Computed values

compound & symmetry & functional & heat of formation [eV/atom] \\
\hline
Ba$_8$SbP$_4$ & C2/m, No. 12 & r²SCAN+rVV10 & -1.13 \\
HfRuRhSn & I-4m2 & r²SCAN & -0.72 \\
tetradymite-type Sb$_2$Te$_2$Se & - & revTPSS & -0.19 \\
lithium iridate (Li$_2$IrO$_3$) & C2/c, No. 15 & r²SCAN & -1.56 \\
Pt$_2$Ni$_5$Cr & Pbam, No. 55 & r²SCAN & -0.11 \\
Sm3Co3Ga & Cmcm & r²SCAN & -0.21 \\
Ga$_2$Fe$_3$ & C2/m, No. 12 & r²SCAN & -0.07 \\
Fe(SO4)2 & P-1 & r²SCAN+rVV10 & -1.33 \\